DFT results

Compound  Symmetry  Case  Method  Result
Na₃GaP₂O₈  C2/m  -  HSE06+BSE  binding energy of the lowest Q = 0 exciton 1.096 eV; refractive index n at 589 nm with electron-hole interaction 1.687
TlAlF₄  P4/mmm  -  HSE06+BSE  binding energy of the lowest Q = 0 exciton 1.152 eV; excitation energy of the lowest-lying bright excitonic state 4.509 eV; refractive index n at 589 nm with electron-hole interaction 1.829
AgTlGeF6  P312  -1.5% biaxial strain in the (0001) plane  HSE06+BSE  binding energy of the lowest Q = 0 exciton 2.331 eV; refractive index n at 589 nm with electron-hole interaction 1.656
NaGaS₂  P3̄m1  keeping the NaAlS₂ lattice  HSE06+BSE  binding energy of the lowest Q = 0 exciton 0.381 eV; refractive index n at 589 nm with electron-hole interaction 2.690